Calculated properties

Formula	Case	Functional	Refractive index at 266 nm, if that lies below the direct gap with spin-orbit coupling	Birefringence at 266 nm, if that lies below the direct gap with spin-orbit coupling
double perovskite Ba2LuSbO6	gap: HSE06, wavelength: 266, thickness: 500	PBE with spin-orbit coupling, by independent particles and with the shift to HSE06's gap, at 266 nm	2.19	0.000